Computed values

DD-r2SCAN run on magnesium oxide, S on the O site (SO), in its lowest form at each charge (remark: not checked against measurements) finished: principal value of the isotropic elastic dipole tensor, P, for q = 0 (positive = expansive) = 18.9 eV
transition-state theory on optB88-vdW//r2SCAN+rVV10 (no better than guessing on published processes) run on bare Ru(0001) versus amorphous Si3N4 with 4.3 NH2 and 4.3 NH per nm², initial uptake of bis(ethylcyclopentadienyl)ruthenium after the inhibitor butylamine (100 Pa; a full layer wherever it stays), precursor at 10 Pa (remark: r2SCAN+rVV10 missed its lab check on sticking probabilities; first steps on ideal surfaces, not a film's selectivity; one patch of a glass that a learned potential made; the limits are for a further step that takes 1 s or no time; the slab has a lower form; this approach missed its lab check on selectivity; uptake on Ru(0001) is rough; uptake on Si3N4 is rough) finished: lower limit of log10 of the uptake-rate ratio Ru(0001)/Si3N4 at 150 °C = -6.0, upper limit of log10 of the uptake rate on Ru(0001) over that on Si3N4 at 150 °C = 13.0
r2SCAN-D4//ωB97X-D3(BJ) run on gas-phase dissociative ionization e⁻ + iPrCp → C5H4 (SMILES [C]1C=CC=C1) + iPr⁺ + 2 e⁻, parent molecule: isopropylcyclopentadienyl radical (remark: not checked against measurements) finished: thermochemical onset at 0 K = 11.41 eV
HSE06 on r2SCAN geometries run on amorphous Ga2O3, O atom (bonded to 3 Ga; 2.96 Å from the defect) at an O vacancy (charge +2; the missing O was bonded to 3 Ga; nearest metals Ga at 2.0 Å, Ga at 2.1 Å, Ga at 2.7 Å, Ga at 3.0 Å and Ga at 3.0 Å) (remark: such values missed their lab check; a learned potential made the glass) finished: electric quadrupole coupling constant C_Q of the O-17 nucleus = 6.83 MHz
r2SCAN-D4//ωB97X-D3(BJ) run on gas-phase ScCl3⁺ production via e⁻ + ScCl3(PH3) → ScCl3⁺ + PH3 + 2e⁻ (remark: not checked against measurements) finished: thermochemical onset at 0 K = 11.56 eV
RPBE ΔSCF on r2SCAN+rVV10 geometries run on (111) surface of iridium with 25% of its fcc hollows occupied by oxygen in a 2×2 superstructure, C atom (in C5MoO5; bonded to O, and to 3 Ir of the surface) of reacted Mo(CO)6 (split into C5MoO5 (on Ir and O) and CO (on Ir)), coverage 0.98 per nm² (remark: not checked against measurements; other products may be lower) finished: C 1s core-level shift (work function of the adsorbate-free surface added) with respect to C bound to O and Mo in gaseous molybdenum hexacarbonyl = -2.06 eV
PBEsol + SOC + Landauer transport run on the CsCl-type RuAl(110) / CsCl-type IrAl(110) junction, listed from the bottom up, strained by up to 0.2%, close-packed rows parallel (remark: the same calculation in r2SCAN missed its lab check on sharp joins of pure metals; an idealized interface) finished: AR = 4.42 fΩ m², average reflection probability for electrons incident from the lower RuAl = 88.3 %, mean reflection probability, electrons incident from upper IrAl = 49.5 %, area-normalized Landauer conductance = 0.1558 ×10¹⁵ S/m²
transition-state theory on ωB97M-V//PBE0-D3(BJ) run on gas-phase reaction BMe2(NiPr2) → BMe2(NHiPr) + propene (remark: not checked against measurements) finished: log10 of the first-order rate coefficient at the high-pressure limit, in s⁻¹, at 200 °C = -23.3, log10 of the first-order rate coefficient at the high-pressure limit, in s⁻¹, at 300 °C = -16.7, log10 of the first-order rate coefficient at the high-pressure limit, in s⁻¹, at 400 °C = -12.1
r2SCAN+rVV10 run on MeOH adsorbed on GaN(0001), with NH2 on three in four of the top Ga atoms and NH3 on the rest, coverage 0.95 per nm², intact (remark: the slab has an unscreened polarization field) finished: q_ads (Bader, net) = -0.05 e, E_vac(after adsorption) − E_vac(before adsorption) = 0.17 eV
ωB97M-V//PBE0-D3(BJ) run on gas-phase reaction BH2(NEtMe) → BH(NEtMe) + H (remark: not checked against measurements) finished: bond dissociation enthalpy (BDE) at 298 K = 449.8 kJ mol⁻¹, free energy change ΔG for the reaction at 298 K, 1 bar = 414 kJ mol⁻¹, free energy change ΔG for the reaction at 500 K, 1 bar = 389 kJ mol⁻¹, free energy change ΔG for the reaction at 700 K, 1 bar = 363 kJ mol⁻¹
r2SCAN+rVV10 run on Re lattice-matched in-plane to an Pd(100) substrate, 2 monolayers (remark: the slab's magnetism may be an artefact) finished: Φ = 4.74 eV, minimum interatomic distance between the first monolayer and substrate Pd = 2.76 angstrom, q_Bader per atom (first layer) = 0.30 e, magnitude of the topmost atomic layer's Hirshfeld magnetic moment per atom (spin only) = 0.00 μ_B, top-layer d-band center, εd − EF = -0.72 eV
r2SCAN-D4/SMD//B3LYP-D4 with no outer waters and a literature proton hydration energy run on the aqueous equilibrium [Co(C3H4N2)(H2O)5]²⁺ ⇌ [Co(C3H4N2)(OH)(H2O)4]⁺ + H⁺, ligand, in any protonation state: pyrazole (remark: the same calculation in ωB97M-V/SMD missed its lab check; the method's mean absolute error on like measurements is 4.0 log units) finished: pKa value at 25 °C = 8.7
r2SCAN-D4//ωB97X-D3(BJ) run on splitting of a free PbOF2 molecule into neutral PbOF and F fragments (remark: not checked against measurements) finished: bond strength (BDE, 0 K) = 2.30 eV
HSE06 hybrid DFT run on HZO in Pc, no. 7, Ti on the Hf site (TiHf), polar orthorhombic phase, Hf and Zr in alternate (001) planes, charge -1, spin 1/2, about C1 symmetry, nucleus: Zr with 7 O at 2.05 to 2.25 Å, 3.42 Å from the atom with the most spin (remark: hardly checked against measurements for such a metal; the isotropic part lacks core polarization) finished: b(⁹¹Zr) (axial hf coupling, A∥ = a + 2b) = 0.22 MHz
rev-vdW-DF2 run on CH3/RuAl(110), clean surface, coverage 1.00 per nm², intact finished: d_min(C_ads-Ru_surf) = 2.29 angstrom
HSE06 ΔSCF on r2SCAN+rVV10 geometries run on (-111)-oriented monoclinic HfO2 after surface hydroxylation (2.3 × 10¹⁴ terminal and 2.3 × 10¹⁴ bridging OH groups/cm²), N atom (bonded to 2 C and Hf; accepting an H bond from O) of intact adsorbed Hf(NEtMe)4, coverage 0.76 per nm² (remark: not checked against measurements) finished: N 1s BE shift with respect to N attached to 2 C and one Hf in gas-phase tetrakis(ethylmethylamino)hafnium = -0.21 eV
rev-vdW-DF2 run on Rh(PF3)4* on Rh(111) (remark: some starts fell apart, so it may be short-lived) finished: total net Bader charge summed over the adsorbate atoms = -0.41 e, Δφ on adsorption at 1.57 nm² per adsorbate = 0.44 eV, highest harmonic wavenumber of the adsorbate = 851 cm^-1
HSE06 hybrid DFT run on +2 charged peroxide defect (self-trapped holes) in amorphous InGaZnO4 with a low density of 5.53 g cm⁻³, Fermi level at the conduction band minimum, against the perfect film (remark: a learned potential made the glass; not checked against measurements, and a related check on crystals missed) finished: standard deviation over sites at the top of the valence band of the formation energy (charge +2) = 0.35 eV
ωB97M-V/SMD//B3LYP-D4 run on Si-H bond cleavage in Si(GeH3)2(OH)-H (SiGe cluster model) by aqueous HF2⁻, 3 further explicit waters, etchant at 1 mol/L, associative path (remark: this method missed its lab check; the change with temperature is unreliable) finished: Gibbs free energy of activation ΔG‡ at 80 °C for the greatest climb from the reactants or any previously reached minimum = 83.5 kJ mol⁻¹, log10 of the pseudo-first-order Eyring rate constant per bond in s⁻¹ at 80 °C and 1 mol/L etchant = 0.5
r2SCAN+rVV10 run on a 3-atom W cluster on α-cristobalite SiO2(101) with 4.9 NH2 per nm², lowest heaped or upright form (remark: the surface is metastable, as it has a lower form) finished: r_min(W-W) within the cluster = 2.25 angstrom, shortest adsorbate–N(surface) distance = 2.25 angstrom, net atomic charge summed over the cluster, Bader method = -0.04 e, net Hirshfeld spin moment of the cluster = 0.0 μ_B, E_adh (vs. isolated cluster at its as-adsorbed geometry, positive if bound) = 2.57 eV
r2SCAN meta-GGA run on non-crystalline In-Zn oxide of metal composition In:Zn = 1:3, O atom (bonded to 1 In and 2 Zn at 1.89 to 2.12 Å), defect-free, quenched sample 4 (remark: such values missed their lab check; a learned potential made the glass) finished: electric quadrupole coupling constant C_Q of the O-17 nucleus = -3.69 MHz, quadrupolar asymmetry = 0.51
ωB97M-V/SMD//B3LYP-D4 run on second transition state in the aqueous oxidation of the Ge-Ge bond of GeH(GeH3)F-GeH3 (a cluster model of germanium) by H2O2, 3 further explicit waters, etchant at 1 mol/L, multistep oxidation; at this point: 2 Ge-O bonds form, Ge-Ge breaks and O-O breaks finished: WBI of the Ge–Ge bond to the leaving group = 0.73, partial charge on the central Ge from IAO population analysis = 0.72 e, IAO charge on the leaving Ge = 0.28 e, WBI of the forming Ge–O bond = 0.05
HSE06 on r2SCAN geometries run on amorphous oxide with a metal composition of In:Ga:Zn = 2:1:3, O atom (bonded to 2 In and 2 Zn at 2.01 to 2.49 Å), defect-free, quenched sample 1 (remark: such values missed their lab check; a learned potential made the glass) finished: electric quadrupole coupling constant C_Q of the O-17 nucleus = -3.07 MHz
r2SCAN meta-GGA run on amorphous oxide with a metal composition of In:Ga:Zn = 3:2:1, O atom (bonded to 2 In, 1 Ga and 1 Zn; to 1 In, 1 Ga and 1 Zn without the defect; 3.91 Å from the defect) at an O vacancy (charge 0; the missing O was bonded to 2 In and 2 Ga; nearest metals In at 1.9 Å, Ga at 2.2 Å, In at 2.3 Å, Ga at 2.4 Å and In at 2.9 Å) (remark: such values missed their lab check; a learned potential made the glass; the sign means little, as η is near 1) finished: electric quadrupole coupling constant C_Q of the O-17 nucleus = 2.55 MHz, quadrupolar asymmetry = 0.97